Within HSE06 ΔSCF on r2SCAN+rVV10 geometries, a Cl atom (in Cl2OV; bonded to V, and to Hf of the surface) of the adsorbed product of the step O-H* + VOCl3 → O-VOCl2* + HCl on hydroxylated m-HfO2(-111) slab with 2.3 singly coordinated and 2.3 bridge-bonded OH groups per nm² of surface (adsorbate coverage of 0.76 per nm²) (remark: not checked against measurements; the product may have lower forms) is found to have a core-level Cl 2p3/2 binding-energy shift (relative to Cl bonded to V in gaseous VOCl3) of -2.38 eV.